Crystal & Space group & System & Theory & Calculated band-gap energy [eV] \\
\hline
tetragonal Fe4 Ge6 Hf1 & I-42m, no. 121 & (0 0 1) slab, 8.6 Å thick layer & PBEsol+DMFT & 0.00 \\